{"compound": "SiH2(NMe2)2 adsorbed on bare monoclinic HfO2(-111)", "system": "adsorbed without dissociation, 0.76/nm²", "method": "HSE06-D3//r2SCAN+rVV10", "remark": "not checked against measurements", "E_slab+ads − E_slab − E_ads,free [eV]": -2.46}
{"compound": "beta-Si3N4", "space_group": "P63/m", "system": "Ir on Si's site", "method": "DD-RSH-CAM", "zero-phonon line (ZPL) for electron capture at q = 0 [eV]": 3.66, "structural relaxation energy after a defect of charge 0 captures an electron [eV]": 0.79, "mean phonon energy E_ph for capture of an electron by the 0 charge state [meV]": 107, "lower bound on the Huang–Rhys factor S for electron capture in charge state 0": 7.3, "classical NMP barrier (e⁻ capture, initial charge state 0) [eV]": 2.63, "E_em (radiative e⁻ capture, initial charge 0) [eV]": 2.88}
{"compound": "reduced-density amorphous InGaZnO4 (ρ = 4.75 g cm⁻³)", "system": "O atom (neighbours In at 2.09 Å (which has 5 O), In at 2.14 Å (5 O), In at 2.22 Å (5 O), In at 2.32 Å (5 O); 2.66 Å from the defect) at an O vacancy (charge +2; the missing O was bonded to 3 In; nearest metals In at 2.3 Å, In at 2.5 Å, In at 2.7 Å, Ga at 3.2 Å and Ga at 3.6 Å), 1 eV broadening applied, energy calibrant: measured ZnO peak", "method": "r2SCAN with half a core hole", "remark": "not checked against measurements; a learned potential made the glass", "oxygen K-edge photoabsorption cross section at peak 1 of 2 [Mb]": 1.22, "O K-edge XAS peak cross-section (peak 2 of 2) [Mb]": 0.78}
{"compound": "antipolar orthorhombic (Pbca) Hf0.5Zr0.5O2 with Gd on 6.25% of the cation sites and compensating vacancies on 1.56% of the O sites", "system": "clamped to the polar phase's (111) plane at -3% biaxial strain, in its own lowest orientation, one quasi-random Hf15Zr15Gd2O63 cell", "method": "r2SCAN+rVV10", "remark": "not checked against measurements", "energy relative to the polar orthorhombic Pca2_1 film [meV per formula unit]": -11.3}
{"compound": "N segregated to the coincidence interface between Mo(110) and Ru(0001)", "system": "1 solute per 1.05 nm², 15:16 surface unit cell match, twist angle 24.7°, Ru strain 3% and 0.9%", "method": "DFT (r2SCAN)", "remark": "not checked against measurements; an idealized interface, with no sites tried inside the Ru", "free-surface segregation energy from an interstitial site in bulk Mo (negative if bound), solute on the Mo fracture surface [eV]": -2.53}
{"compound": "gas-phase reaction BH2(NEtMe) → BH2(NHMe) + C2H4", "method": "transition-state theory on ωB97M-V//PBE0-D3(BJ)", "remark": "not checked against measurements", "base-10 logarithm of the high-pressure limiting rate constant (in s⁻¹) at 200 °C": -26.6, "base-10 logarithm of the high-pressure limiting rate constant (in s⁻¹) at 300 °C": -19.4, "base-10 logarithm of the high-pressure limiting rate constant (in s⁻¹) at 400 °C": -14.4}
{"compound": "a-SiO2 with 4.1 surface OH sites per nm²", "system": "band of the Si-O stretch of OH bonded to Si (mixed with the motion of the slab's own bonds; the lower in wavenumber of 2 such; one mode per cell) at the reacting site after the step O-H* + SiMe3(NMe2) → O-SiMe2(NMe2)* + CH4, lateral cell size 1.5 nm²", "method": "rev-vdW-DF2", "remark": "such values missed their lab check in r2SCAN+rVV10; one small patch, and a learned potential made the glass; the product may have lower forms", "wave number (harmonic) [cm⁻¹]": 904}
{"compound": "amorphous In-Ga-Zn-O (In:Ga:Zn = 3:1:2)", "system": "Zn atom (neighbours O at 1.86, 1.91 and 1.97 Å; nearest metal Zn at 2.72 Å; 2.33 Å from the defect) at an O vacancy (charge +2; the missing O was bonded to 1 In, 1 Ga and 2 Zn; nearest metals Zn at 2.0 Å, Zn at 2.3 Å, In at 2.6 Å, Ga at 2.6 Å and In at 3.3 Å)", "method": "DFT (r2SCAN)", "remark": "such values missed their lab check; a learned potential made the glass", "C_Q (e²qQ/h) of ⁶⁷Zn [MHz]": 49.5, "EFG asymmetry parameter η": 0.54}
{"compound": "gas-phase reaction GaMe2(OiPr) → GaMe2(OH) + propene", "method": "transition-state theory on PBE0-D3(BJ)", "remark": "not checked against measurements", "base-10 logarithm of the high-pressure limiting rate constant (in s⁻¹) at 200 °C": -14.6, "base-10 logarithm of the high-pressure limiting rate constant (in s⁻¹) at 300 °C": -9.6, "base-10 logarithm of the high-pressure limiting rate constant (in s⁻¹) at 400 °C": -6.1}
{"compound": "gaseous InH2F⁻", "system": "doublet, anion of: fluorodihydridoindium", "method": "ωB97X-D3(BJ)", "harm. freq. (mode 1/6, ascending) [cm⁻¹]": 429, "harm. freq. (mode 2/6, ascending) [cm⁻¹]": 443, "harm. freq. (mode 3/6, ascending) [cm⁻¹]": 516, "harm. freq. (mode 4/6, ascending) [cm⁻¹]": 598, "harm. freq. (mode 5/6, ascending) [cm⁻¹]": 1547, "harm. freq. (mode 6/6, ascending) [cm⁻¹]": 1548}
{"compound": "B4 Mg2 Ru5", "space_group": "Pbam", "system": "r²SCAN geometry, c < a < b setting", "method": "r2SCAN+SOC + Boltzmann transport with a constant mean free path", "remark": "the same calculation in r2SCAN missed its lab check; a component's sign depends on the scattering that is assumed; so anisotropic that a polycrystal's value can lie far from the mean", "low-field Hall coefficient R_0 for H ∥ a at T = 295 K [×10⁻¹⁰ m³/C]": 3.05, "295 K ordinary Hall coeff. (low field, B along b, − for electrons, + for holes) [×10⁻¹⁰ m³/C]": 4.59, "R_H (ordinary, B → 0, B ∥ c, T = 295 K, negative if electron-like) [×10⁻¹⁰ m³/C]": -2.08, "ordinary R_H at 295 K (low-field limit, directional average, negative if electron-like) [×10⁻¹⁰ m³/C]": 1.85}
{"compound": "gas-phase dissociation c-C4H2F6⁺ (rearranged) → C4HF6⁺ (SMILES FC1(F)[CH]C(F)(F)C1(F)F) (rearranged) + H", "system": "parent molecule: 1,1,2,2,3,3-hexafluorocyclobutane", "method": "ωB97M-V//ωB97X-D3(BJ)", "remark": "not checked against measurements", "ΔE_diss(0 K) [eV]": 2.10}
{"compound": "the gas-phase dissociative electron attachment e⁻ + SeCl(NEtMe) → Se(NEtMe)⁻ + Cl", "method": "r2SCAN-D4//ωB97X-D3(BJ)", "remark": "not checked against measurements", "minimum energy thermochemically required for the reaction at 0 K [eV]": 1.21}
{"compound": "gaseous HfCl3(NC4H8)", "system": "NC4H8: pyrrolidino", "method": "PBE0-D3(BJ)", "d_min(Hf-Cl), central atom to ligand [Å]": 2.324, "longest center-to-ligand Hf-Cl distance [Å]": 2.335, "Hf-N bond distance, center to ligand [Å]": 1.965, "IAO atomic charge at the Hf centre [e]": 1.27, "QTAIM charge on the central Hf [e]": 2.42}
{"compound": "bare W(110) surface", "system": "reaction MoCl5 → MoCl4* + Cl* at a full inhibitor layer of bis(dimethylamino)dimethylsilane (bound by SiMe2(NMe2)2 → SiC4H12N* + C2H6N*; 1.3 per nm²), less one molecule per cell,, lateral cell area: 1.48 nm²", "method": "r2SCAN+rVV10", "remark": "not checked against measurements", "apparent activation energy relative to the separated reactants [eV]": -6.18, "activation energy E_a referenced to the adsorbed state [eV]": 0.44, "TS energy on the inhibited surface relative to that on the uninhibited surface, each at its best site [eV]": 0.58, "ΔE_rxn (separated reactants → adsorbed products) [eV]": -6.50}
{"compound": "hydroxylated α-Al2O3(0001), with 15.3 bridging OH per nm²", "system": "O atom (in CH3O3S; bonded to S; accepting 2 H bonds from O; one of 2 alike) of the adsorbed product of the step OH* + MeSO3H → O3SMe* + H2O, coverage 0.73 per nm²", "method": "HSE06 ΔSCF on r2SCAN+rVV10 geometries", "remark": "not checked against measurements; the product may have lower forms", "O 1s BE shift (ref. S-bonded O in MeSO3H gas) [eV]": -2.18}
{"compound": "Ti-doped m-Hf0.5Zr0.5O2 (P21/c), 6.25 cat% Ti", "system": "coherent with the (001) plane of the polar phase at -2% biaxial strain, in its own most stable orientation, one SQS supercell (Hf15Zr15Ti2O64)", "method": "DFT (LDA)", "remark": "not checked against measurements", "pseudocubic lattice parameter, shortest axis [Å]": 4.876, "median of the three pseudocubic lattice parameters [Å]": 5.082, "pseudocubic long-axis length [Å]": 5.289}
{"compound": "amorphous SiC:H dielectric whose H atomic fraction is 42% (represented by Si40C44H60)", "system": "reaction Si-H + H2O → Si-OH + H2 of one molecule with one Si-H bond, for a single 1.48 Å bond judged typical, the attacked silicon binding hydrogen at 1.48 Å and three carbon atoms at 1.85, 1.87 and 1.89 Å, the leaving hydrogen binding 1 Si", "method": "r2SCAN on r2SCAN+rVV10 geometries", "remark": "barely checked against measurements; the glass is a bond-switching model; probably about 0.2 eV too low, to judge by coupled cluster on molecules", "reaction barrier measured from the free molecule and the empty glass [eV]": 2.10, "activation energy relative to the molecule's lowest-energy state next to the bond [eV]": 2.25}
{"compound": "Cu2O(100) with a bridging OH density of 5.6 nm⁻², as a model of the native oxide on Cu", "system": "MoCl5 adsorbed on a full inhibitor layer of ethanol (bound by EtOH + OH* → C2H5O* + H2O; 5.6 per nm²), less one molecule per cell,, lateral cell area: 1.43 nm²", "method": "rev-vdW-DF2//r2SCAN+rVV10", "remark": "not checked against measurements", "adsorption energy of the intact molecule, negative when bound [eV]": -1.10}
{"compound": "ferroelectric Pca2_1 Hf0.5Zr0.5O2(001) film sandwiched between Mo(110) electrodes under short-circuit conditions", "system": "8 cation planes thick, ordered alloy, bcc Mo strained to fit the film, abrupt single-domain model, polarization counted from cubic fluorite, polarized from bottom to top, with one O vacancy between cation planes 1 and 2 from the bottom, on a site that is threefold in the bulk, one per 79 Å², neutral cell, planes counted from the interface that the polarization points away from", "method": "r2SCAN+rVV10", "remark": "not checked against measurements", "LDOS at E_F (cation plane 1) [per eV per cation]": 0.12, "LDOS at E_F (cation plane 2) [per eV per cation]": 0.010, "LDOS at E_F (cation plane 3) [per eV per cation]": 0.00064, "LDOS at E_F (cation plane 4) [per eV per cation]": 4.6e-05, "LDOS at E_F (cation plane 5) [per eV per cation]": 5.5e-05, "LDOS at E_F (cation plane 6) [per eV per cation]": 0.00066}
{"compound": "gas-phase reaction MoOF4 + Si(NH2)3 → MoOF3 + SiF(NH2)3", "system": "second reactant: a molecular model of a K centre, which is a threefold Si with an unpaired electron; surface modeled: silicon nitride", "method": "ωB97X-D3(BJ)", "remark": "the pair has a much lower bound form, so the molecule may stay on the site instead", "Δ_rS(298 K, 1 bar) [J/(mol K)]": 23.9, "zero-point energy correction to the reaction enthalpy [kJ/mol]": 1.7}
{"compound": "gas-phase dissociative ionization e⁻ + Y(iPr-fmd)2 → Y(iPr-fmd) + iPr-fmd⁺ (rearranged) + 2 e⁻", "system": "iPr-fmd: N,N'-diisopropylformamidinato", "method": "ωB97M-V//ωB97X-D3(BJ)", "remark": "not checked against measurements", "minimum energy thermochemically required for the reaction at 0 K [eV]": 10.24}
{"compound": "amorphous In-Ga-Zn-O (In:Ga:Zn = 1:1:4)", "system": "O atom (bonded to 2 Ga and 1 Zn; 3.82 Å from the defect) at an O vacancy holding one H (charge -1; as H on metal; the missing O was bonded to 1 In and 3 Zn; nearest metals Ga at 1.5 Å, In at 1.8 Å, Zn at 2.5 Å, Zn at 2.6 Å and Zn at 3.3 Å)", "method": "DFT (r2SCAN)", "remark": "such values missed their lab check; a learned potential made the glass; metals trap two of the electrons, and in HSE06 such forms are almost never as stable as charge +1", "C_Q(¹⁷O) [MHz]": 5.41, "EFG asymmetry parameter η": 0.33}
{"compound": "gas-phase reaction SiMe3(NC4H8) + H2O → SiMe3(OH) + pyrrolidine", "system": "NC4H8: pyrrolidino", "method": "PBE0-D3(BJ)", "transition-state imaginary wavenumber (magnitude) [cm⁻¹]": 526, "d_TS(O-H), breaking bond [Å]": 1.354, "d_TS(Si-N), breaking bond [Å]": 1.884, "d(N-H) of the forming bond in the transition state [Å]": 1.144, "d(Si-O) of the forming bond in the transition state [Å]": 2.194}
{"compound": "the gas-phase ion-pair formation e⁻ + FeCpCl(CO)2 → FeCpCl(CO)⁻ + CO⁺ + e⁻", "method": "B2GP-PLYP-D3(BJ)//ωB97X-D3(BJ)", "remark": "not checked against measurements; the double hybrid and the other functionals disagree; a ground state's spin is unsure; spin-contaminated", "minimum energy thermochemically required for the reaction at 0 K [eV]": 14.24}
{"compound": "H/Rh(100)", "system": "1.7 H atoms per nm², energetically preferred site", "method": "rev-vdW-DF2", "remark": "this method missed its lab check on pure metals", "ΔE_ads for ½ H2(g) + * → H* (negative if exothermic) [eV]": -0.52}
{"compound": "pristine Mo(110)", "system": "surface Mo atom (bonded to 10 Mo, and to B of the adsorbate; level with the adsorbate-free surface's top heavy atom) beside the adsorbed product of the step BH3 → BH2* + H*, coverage 0.89 × 10¹⁴ cm⁻²", "method": "RPBE ΔSCF on r2SCAN+rVV10 geometries", "remark": "its lab check passed, but had no case like this; the product may have lower forms", "Mo 3d5/2 core-electron binding energy (CEBE) from E_F on a scale anchored to one measured line [eV]": 227.72, "Mo 3d5/2 core-level shift with respect to the substrate line [eV]": -0.18}
{"compound": "Ca1 Ni2 Si1", "space_group": "P63/mmc", "method": "RPBE", "remark": "not checked against measurements", "(ħω_p,a)² [eV²]": 39.3, "square of the intraband plasma energy along the c axis [eV²]": 6.95}
{"compound": "near-interface carbon interstitial in SiO2/4H-SiC(11-20)", "system": "0.9 Å into the amorphous SiO2 from interface 1, bonded to 1 C + 1 O at charge +2, bonded to 1 O at charge -2", "method": "hybrid DFT (HSE06)", "remark": "one site in one model", "net magnetic moment (spin only) in charge state +2 [μ_B]": 0.00, "length of the shortest bond formed by the C atom, with O, charge state +2 [Å]": 1.141, "q_IAO(C), charge state +2 [e]": 0.54}
{"compound": "CO/C54-TiSi2(111) (Si-terminated)", "method": "rev-vdW-DF2", "remark": "this method missed its lab check", "chemisorption or physisorption energy (negative if bound) [eV]": -1.33, "formation energy relative to CH4(g), H2O(g) and H2(g) [eV]": 1.42}
{"compound": "reaction in which HO2⁻ in water oxidizes the silicon–silicon bond of the Si model cluster SiF3-SiH3", "system": "microsolvated by 3 additional H2O, c(etchant) = 1 mol/L, oxidation in multiple steps", "method": "ωB97M-V/SMD//B3LYP-D4", "remark": "this method missed its lab check", "electronic energy ΔE of the prereaction complex referenced to the free reactants [kJ/mol]": -36.2, "electronic energy change from the separated reactants to the first intermediate (adduct) [kJ/mol]": -51.1, "electronic energy of the second saddle point (2 H transferred) relative to the separated-reactant asymptote [kJ/mol]": -47.1, "electronic energy change on forming the second intermediate (an adduct) from the isolated reactants [kJ/mol]": -134.5, "electronic energy of the third transition state relative to the separated reactants (Si-O forms and 3 H transfers) [kJ/mol]": -60.8, "electronic energy of INT3 (adduct) relative to the separated reactants [kJ/mol]": -105.2}
{"compound": "gaseous Mo(SiH3O)(OH)F2", "method": "PBE0-D3(BJ)//ωB97X-D3(BJ)", "remark": "the singlet is spin-contaminated, so the true gap may be twice this", "singlet–triplet energy difference (singlet minus triplet) [kJ/mol]": 33.4}